Simulation summary

antifluorite Rb2O, (110)-oriented surface, 19.0 Å slab
functional: TM
ionization potential: 2.19 eV

BiInTe3 (P21/m), 2D sheet, 2 ML
functional: HSE06+D3
ionization potential: 5.43 eV

Ga6P5As (P31m), (10-10) surface, 5.8 Å film
functional: HISS
ionization potential: 6.30 eV

BaScAgS2Se (Cmcm), (110) surface, 11.5 Å film
functional: HISS
ionization potential: 5.34 eV